First-principles data

## CrRu₂Ga in Fm3̄m, No. 225
TM results
volume: 13.1 Å³ per atom

## calcite-type magnesium carbonate, uniaxial [11̄00] strain of -4.5%
optB88-vdW results
theoretical band gap: 4.96 eV